SrPdAgZn [R3m, no. 160]
functional: r2SCAN
average Bader volume of Sr: 21.0 Å3
average Bader volume of Pd: 26.3 Å3
average Bader volume of Ag: 25.9 Å3
average Bader volume of Zn: 18.6 Å3

BaAuSeF [Cmme]
functional: r2SCAN
effective mass of electrons along the crystallographic b axis: 0.26 mₑ
m_e*[100]: 0.94 mₑ
electron effective mass along the c axis: 1.7 mₑ

ZrTaMn2Ir2Al2 [P-4m2, no. 115]
functional: r2SCAN
⟨ε_2^inter⟩ (800–2500 nm): 31

KCuGaF6 [P21/c, no. 14]
functional: r2SCAN
enthalpy of formation: -2.63 eV atom⁻¹

Sc3Mg2In3 [Immm]
functional: r2SCAN
bulk resistivity times mean free path along the axis where the product is largest: 29.7 ×10⁻¹⁶ Ω m²

CaAu8Sn3 [R3m]
functional: HSE06
calculated bandgap energy: 0.00 eV

Ca2Pd3ZnGa4 [P-4m2, no. 115]
functional: r2SCAN
4p orbital population per Ga atom (occupied states): 2.5
centroid of the occupied Ga 4p PDOS (E_F = 0): -2.78 eV

LaBr3 [Cmcm, no. 63]
functional: r²SCAN+rVV10
average electron effective mass: 1.70 mₑ